First-principles data

cubic BeLiSb [F4̄3m]
functional: HSE06, on r²SCAN's cells
ΔEg^HSE06 (in-plane strain ε = +1%): -76 meV